Calculated properties

According to PBE+U, Tl₂Cr₄O₉ (thallium chromium oxide) (space group P-3c1, trigonal) has a magnetic moment per atom of 0.80 μB/atom.